First-principles data

[HSE06@PBE] hexagonal yttrium(III) oxide(11-20) [P-3m1], 3.6 Å film: calculated electronic band gap = 4.25 eV; vs lab value: bulk Y2O3 (cubic, Ia-3): band gap = 5.6 eV
[PBEsol] NaSn₂As₂(11-20) [R-3m], 4.1 Å film (remark: doubtful: it includes the strain energy of another functional's geometry): γ_surf = 0.56 J/m²
[vdW-DF-C09] ilmenite-type manganese metastannate, neutral oxygen self-interstitial (Oᵢ), 40-atom cell, from the pure elements (remark: doubtful: it includes the strain energy of another functional's geometry): E_form = 1.23 eV
[PET-OMat-S (machine-learned potential)] PtNiAl2 [P21], (100) surface, 4.7 Å film: γ_surf = 1.50 J/m²